We ran r2SCAN+U+rVV10 on V2O5 (C2/m) (temperature: 300) and found that its r²SCAN+U Boltzmann transport lattice thermal conductivity κ_lat along [001] at room temperature is 1.34 W/(m·K). Experiment gives V2O5 (Pmmn) a thermal conductivity of 4.4 W/(m K) (298 K).
When LaTiSbO₆ (P6₃22) (temperature: 300) is calculated with r2SCAN+U, the r²SCAN+U Boltzmann transport lattice thermal conductivity κ_lat along [001] at room temperature is 6.73 W/(m·K).
When RhVO₄ (Cmcm) (temperature: 300, grain: 50) is calculated with r2SCAN+U, the r²SCAN+U Boltzmann transport lattice thermal conductivity κ_lat along [001] at room temperature is 43.19 W/(m·K) and the r2SCAN+U lattice thermal conductivity at room temperature for a grain size of 50 nm, normalized to the bulk value is 33 %.
We ran r2SCAN+U on CdNiPt₂O₆ (Cmmm) (temperature: 300) and found that its r²SCAN+U Boltzmann transport lattice thermal conductivity κ_lat along [001] at room temperature is 56.95 W/(m·K) and its r2SCAN+U isotope effect P = κ_pure/κ_nat − 1 on the lattice thermal conductivity at room temperature is 3.0 %.
When 2H-CuAlO2 (P63/mmc) (temperature: 300, grain: 20) is calculated with r2SCAN+U, the r²SCAN+U Boltzmann transport lattice thermal conductivity κ_lat along [001] at room temperature is 81.46 W/(m·K). As measured, CuAlO2 (delafossite, R-3m) has a thermal conductivity of 3.5 W/(m K) (298 K).
When Ba₁₀HgPtV₆O₂₄ (P3) (temperature: 300) is calculated with r2SCAN+U, the r²SCAN+U Boltzmann transport lattice thermal conductivity κ_lat along [001] at room temperature is 0.69 W/(m·K).
We ran r2SCAN+U on CuAuO2 (P21/c) (temperature: 300) and found that its r²SCAN+U Boltzmann transport lattice thermal conductivity κ_lat along [001] at room temperature is 14.74 W/(m·K).
When WO₃ (P6₃) (temperature: 300) is calculated with r2SCAN+U, the r²SCAN+U Boltzmann transport lattice thermal conductivity κ_lat along [001] at room temperature is 8.14 W/(m·K).